First-principles data

Formula, Case, Theory, "Closest indium–fluorine distance, charge state +1 [Å]", "In off-site displacement, q = +1 [Å]", "Closest indium–fluorine distance, charge state -1 [Å]", "In off-site displacement, q = -1 [Å]", "Closest indium–fluorine distance, charge state -3 [Å]", "In off-site displacement, q = -3 [Å]"
fluorite CaF₂, In dopant on a Ca site, DFT-HSE06, 2.20, 0.00, 2.62, 0.00, 2.55, 0.64